DFT (LDA) run on Sc4Se3Te3 (space group P2/m), sheet, 2 layers finished: electron affinity (EA) = 5.2 eV
LAK run on O2Ti(B), (001) surface, 12.5 Å slab finished: electron affinity (EA) = 4.2 eV; vs measured: TiO2 (phase not stated): electron affinity 4.1 eV
HSE06@PBE run on ilmenite-type GeMgO3(0001) surface, 4.6 Å slab finished: electron affinity (EA) = 1.6 eV
WC run on trigonal GaAl2P3 (gallium aluminum phosphide) (space group P3m1), (11-20) surface, 7.7 Å slab finished: electron affinity (EA) = 4.4 eV